DFT results

HSE06 (relaxed in HSE06) run on N on O's site in amorphous Ga-Zn oxide (Ga:Zn = 5:1), at an O site originally bonded to Ga at 1.81 Å, Ga at 1.87 Å, Ga at 1.96 Å (remark: a learned potential made the glass; not checked against measurements, and a related check on crystals missed; one site in one model) finished: incorporation energy of ½N2 into the O vacancy (initial charge 0, final charge -1, Fermi energy at the CBM, negative if exothermic) = -0.32 eV, incorporation energy of ½N2 into the O vacancy (initial charge +2, final charge -1, Fermi energy at the CBM, negative if exothermic) = -2.06 eV
r2SCAN+rVV10 run on bare Mo(110), reaction HfCl4 → HfCl3* + Cl* (dissociative adsorption), 1.12 nm² cell finished: transition-state interatomic distance of the Hf–Cl bond broken in the reaction = 3.18 Å, lower bound on the TS imaginary frequency = 20 cm⁻¹
DFT-PBEsol run on Au (remark: not checked against measurements) finished: Fermi surface area (both spin channels included) = 36.5 Å⁻², average Fermi velocity = 13.6 ×10⁵ m/s, density of states at the Fermi level = 0.284 states/(eV atom)
r2SCAN + Boltzmann transport run on NiSi2(111) (CaF2 structure type, Si termination) + 1 adsorbed Ti atom per surface unit of the calculation, cut with its top layer 0.78 Å above the next (Ni) layer, 151 Å² surface cell (remark: this method missed its lab check on pure metals) finished: surface diffuseness 1 − p (0 = fully specular) = 0.598, (ρ_film − ρ0)·t/2 for a thick film with two identical surfaces = 18.14 μΩ cm nm, diffuse scattering cross section per defect = 15.5 Å², added resistivity × thickness versus the clean surface, scaled to one defect per nm² = 4.70 μΩ cm nm
rev-vdW-DF2//r2SCAN+rVV10 run on CF4 adsorbed on 4H-SiC(0001) with monolayer H termination of the top Si atoms, coverage 1.02 per nm², intact (remark: not checked against measurements) finished: Ead (negative values indicate attraction to the surface) = -0.12 eV
DFT-r2SCAN run on P42/nmc-phase Hf0.5Zr0.5O2 whose cation sites are 6.25% Er and whose O sites are 1.56% vacant, the vacancies compensating the dopant, clamped to the polar phase's (111) plane at -2% biaxial strain, in its own lowest orientation, one quasi-random Hf15Zr15Er2O63 cell (remark: the same calculation in r2SCAN+rVV10 missed its lab check; the tetragonal cell is distorted, and is tetragonal only on average) finished: mean static dielectric constant at fixed strain = 34.8, strain-clamped static relative permittivity normal to the film, c axis at about 55° to the normal = 36.6, lowest principal low-frequency permittivity at constant strain, electronic plus ionic = 19.5, middle eigenvalue of the static dielectric tensor at fixed strain = 41.0, greatest principal value of the static relative permittivity tensor at zero strain change = 43.7
rev-vdW-DF2 run on reaction of adsorbed Al(CH3)3F with adsorbed TiF3 to give adsorbed Al(CH3)2F and adsorbed Ti(CH3)F3 on Al-terminated γ-TiAl(110) (remark: this method puts whole depositions too far uphill) finished: reaction energy for separately adsorbed reactants and products = -1.04 eV
TASK run on L12 Sn3La [Pm-3m] (remark: not checked against measurements; the lattice has imaginary phonons at 295 K in one or more functionals) finished: Fermi surface area (both spin channels included) = 32.1 Å⁻², average Fermi velocity = 10.8 ×10⁵ m/s, density of states at the Fermi level = 0.579 states/(eV atom)
rev-vdW-DF2 run on saddle point for H migration into the Ni/Si-terminated (010) surface of NiSi, axes b < a < c, 1.7 H atoms/nm², between its most stable site up to 2.15 Å deep and that 2.15 to 4.3 Å deep finished: maximal displacement magnitude among host atoms = 0.28 Å, host strain energy E_strain = 0.31 eV
DD-PBE0 run on interstitial O in amorphous In-Ga-Zn oxide (In:Ga:Zn = 3:1:2), at a site where it rests at charge 0 as a peroxide ion, with O bonded to Ga at 1.89 Å, In at 2.25 Å, and O bonded to In at 2.29 Å, In at 2.31 Å (remark: a learned potential made the glass; not checked against measurements, and a related check on crystals missed; a single hole may be bound too weakly; one site in one model; a lower form of another sort isn't counted) finished: effective correlation energy U_eff = -1.89 eV
rev-vdW-DF2//r2SCAN+rVV10 run on clean (111) surface of bixbyite In2O3, reaction In* + CH3OH(g) → In(OCH3)* + H* (on O) at a top In atom (originally bonded to 5 O), 1.78 nm² cell (remark: not checked against measurements; a state may be metastable) finished: ΔE_uptake of the ligand = -0.51 eV
PBEsol (partly with r2SCAN force constants) + T-matrix and Boltzmann transport run on wurtzite AlN [P63mc], interstitial C, charge +2, no free-carrier scattering, averaged over directions (remark: the same calculation in r2SCAN missed its lab check on dopants that give free carriers; the defect's scattering is probably a little low; from a small supercell, whose images affect the defect strongly) finished: lattice thermal conductivity (LTC) with 1 × 10^17 defects/cm^3 at T = 300 K = 311 W/(m K), phonon thermal conductivity at 300 K and a defect density of 1 × 10¹⁸ cm⁻³ = 301 W/(m K), 300 K lattice thermal conductivity at a defect density of 1E19 cm-3 = 239 W/(m K), lattice thermal conductivity at 300 K for a defect concentration of 1 × 10²⁰ cm⁻³ = 115 W/(m K), phonon heat conductivity for 1 × 10²¹ defects per cubic centimeter at 300 K = 37.7 W/(m K)
ωB97X-D3(BJ) run on the transition state of the gas-phase oxidative addition Ir(EtCp)(CO) + H2 → IrH2(EtCp)(CO), triplet path finished: d(H–H) of the breaking bond = 1.03 Å, Mayer bond index of the cleaving H–H bond = 0.43, Ir-H distance (shorter forming bond) = 1.65 Å, Ir-H Mayer bond order (shorter forming bond) = 0.55, Ir-H distance (longer forming bond) = 1.70 Å, Ir-H Mayer bond order (longer forming bond) = 0.52
scalar-relativistic r2SCAN run on isolated Ti⁰–Co⁰ atom pair, lowest electronic state found, positive if the Co end is positive finished: μ(R = 1.1 Å) = -3.07 D, μ(R = 1.2 Å) = -1.44 D, μ(R = 1.3 Å) = -1.71 D, μ(R = 1.4 Å) = -1.84 D, μ(R = 1.5 Å) = -1.94 D, μ(R = 1.6 Å) = -2.00 D
rev-vdW-DF2 run on N2H4 adsorbed on a bare CoSi2(111) slab with a Si-Co-Si surface trilayer, coverage 0.91 per nm², intact finished: shortest N(adsorbate)-Si(surface) bond length = 1.96 Å
DLPNO-CCSD(T)/CBS//B3LYP-D4 plus ωB97M-V/SMD solvation run on Si(NHSiH3)2F-NHSiH3 + H2O reaction in aqueous solution (Si–N cleavage, silicon nitride cluster model), 3 further explicit waters, in pure water, an alternative to the lowest path found, associative path (remark: this method missed its lab check; ωB97M-V's Si-N barriers are far below those from measured etch rates) finished: ΔG‡ at 25 °C (maximum rise in G from the reactants or any prior minimum) = 82.0 kJ/mol
HSE06 on r2SCAN+rVV10 geometries run on non-polar orthorhombic (Pbcn) Hf0.75Zr0.25O2 with uncompensated vacancies on 3.12% of the O sites, stress-free, one quasi-random Hf24Zr8O62 cell (remark: not checked against measurements) finished: computed band gap (counting any defect levels) = 1.80 eV
optB88-vdW//rev-vdW-DF2 run on C2H5(ads) → C2H4(ads) + H(ads) on Al-terminated RuAl(100) (remark: not checked against measurements) finished: reaction energy for separately adsorbed reactants and products = 0.39 eV
DFT-HSE06 run on a Ga dangling bond (backed by three N) near the interface of SiO2 on the polar faces of GaN, 0.7 Å into the GaN from interface 1, the Ga face, (0001), of GaN against SiO2 (remark: one site in one model; this method failed its lab check on Si and SiC) finished: +1/0 CTL relative to the GaN VBM = 3.00 eV, thermodynamic transition level (+1/0), energy below the conduction band edge of GaN = 0.21 eV, Fermi level above the amorphous SiO2 VBM at which charge states +1 and 0 have equal formation energy = 4.04 eV, CTL (+1/0) depth below the a-SiO2 CBM = 3.43 eV
ωB97M-V/SMD//B3LYP-D4 run on intermediate in the aqueous cleavage of the Si-C bond of Si(OH)3-CH(SiH3)2 (a cluster model of SiC or SiCO) by OH⁻, 3 further explicit waters, etchant at 1 mol/L, associative path; at this point: adduct finished: Si-C Wiberg bond order (bond to the leaving group) = 0.68, partial charge on the central Si from IAO population analysis = 1.77 e, IAO charge on the leaving C = -1.29 e
PBE0-D3(BJ)//ωB97X-D3(BJ) run on dissociative electron ionisation of an isolated MoOBr molecule giving neutral MoBr, O⁺ and 2 outgoing electrons (remark: not checked against measurements) finished: 0 K thermochemical threshold energy = 19.73 eV
r2SCAN+rVV10 + spin-orbit coupling run on Si_Hf defect in a free-standing 1T-HfS2 monolayer (remark: such values missed their lab check) finished: ε(2+/0) − Ev = -0.27 eV, Ec − ε(2+/0) = 1.84 eV, ε(+2/0) − E_vac = -6.92 eV
ωB97M-V/SMD//B3LYP-D4 run on Si–H bond scission by F⁻(aq) in the silicon model cluster SiH(SiH3)2–H, 2 further explicit waters, etchant at 1 mol/L, associative path (remark: this method missed its lab check) finished: electronic energy change on forming the reactant complex from the isolated reactants = -26.0 kJ/mol, electronic energy of TS1 (Si–F bond formation) relative to the isolated reactants = -5.2 kJ/mol, ΔE_elec of the intermediate (adduct) vs. separated reactants = -16.1 kJ/mol, ΔE‡_elec (separated reactants → TS2, Si–H bond rupture with H transfer) = 60.8 kJ/mol, electronic energy of the product complex relative to the isolated reactants = -56.6 kJ/mol
r2SCAN+rVV10 run on HfO2(-111) (monoclinic, hydroxylated, 2.3 terminal OH nm⁻² + 2.3 bridging OH nm⁻²), surface Hf atom (bonded to 6 O, and to O of the adsorbate; 1.5 Å below the adsorbate-free surface's top heavy atom; one of 2 alike) beside the adsorbed product of the step O-H* + Hf(OtBu)4 → O-Hf(OtBu)3* + tBuOH, coverage 0.76 per nm² (remark: the product may have lower forms) finished: shortest Hf–O bond length = 2.03 Å, Hf-O bond length (max) = 2.21 Å, Hf–O bond length to the adsorbate = 2.26 Å
optB88-vdW//rev-vdW-DF2 run on loss of a C atom from CH3C(C)NH* to the Rh(111) surface, leaving CH3CNH* + C* (remark: the same calculation in rev-vdW-DF2 missed its lab check) finished: activation energy (Ea) relative to the adsorbed reactant state = 0.81 eV
rev-vdW-DF2 run on ring opening of adsorbed cyclo[CCCH(O)CHCH] to CCHCHCH(C)O* on Ir(211) (remark: not checked against measurements) finished: reaction energy for separately adsorbed reactants and products = -0.65 eV
TASK run on oxygen vacancy (V_O) close to the interface between amorphous Al2O3 and amorphous In3GaZn2O8, 1.2 Å into the amorphous Al2O3 from interface 1, at a site bonded to 3 Al (remark: one site in one model; one charge is only metastable; the same calculation in HSE06 missed its lab check) finished: Fermi level above the amorphous In3GaZn2O8 VBM at which charge states +1 and 0 have equal formation energy = 2.23 eV
r2SCAN with semicore states run on reduced-density amorphous InGaZnO4 (ρ = 5.53 g cm⁻³), Ga atom (bonded to 5 O at 1.88 to 2.00 Å), defect-free, quenched sample 3 (remark: such values missed their lab check; a learned potential made the glass; the sign means little, as η is near 1) finished: ⁷¹Ga C_Q = -11.2 MHz
RPBE//rev-vdW-DF2 run on layer of atomic fluorine adsorbed on silicon-terminated TiSi(210) (cell axes ordered b < c < a), 0.97 nm² cell (remark: not checked against measurements) finished: E_form per adsorbate (mean, 1.0 nm⁻², F2(g) reference) = -3.93 eV, E_form per adsorbate (mean, 4.1 nm⁻², F2(g) reference) = -3.85 eV
DFT-PBEsol run on wurtzite AlN doped with 16.7% In on the cation sites, (0001) film at +3% biaxial strain, one quasi-random Al40In8N48 cell, single domain (remark: not checked against measurements) finished: elastic stiffness coefficient c11 (Voigt notation) = 295 GPa, elastic stiffness coefficient c12 (Voigt notation) = 93 GPa, elastic stiffness coefficient c13 (Voigt notation) = 99 GPa, elastic stiffness coefficient c33 (Voigt notation) = 262 GPa, elastic stiffness coefficient c44 (Voigt notation) = 103 GPa
DFT-PBEsol run on rutile TiO2 with 2 Ga for Ti and 1 O vacancy in 8 formula units, lowest arrangement found, (110) film clamped to the lattice of RuO2, space group P1, the ideal rutile cell's axes a ≤ b (remark: not checked against measurements; for one orientation of the dopants) finished: a = 4.496 Å, b = 4.507 Å, cell length c = 3.094 Å, volume per formula unit = 31.32 Å3, largest cell-angle deviation Δθ_max from 90° = 2.8 degrees
r2SCAN ΔSCF on HSE06+D3(BJ) geometries run on a-Al2O3 on monolayer MoS2, O atom (bonded to 2 Al at 1.68 to 1.72 Å with an angle of 119°; 3.1 Å from the defect's centre; 2.1 Å into the amorphous Al2O3 from the interface) at an O dangling bond (backed by two Al) with added H (charge 0; 1.7 Å into the amorphous Al2O3 from the interface) in a stack (remark: atoms' shifts narrowly missed their lab check; one small model of the interface; includes a wider rearrangement of the stack) finished: O 1s BE shift (reference: mean peak position inside the amorphous Al2O3, defect absent) = -0.79 eV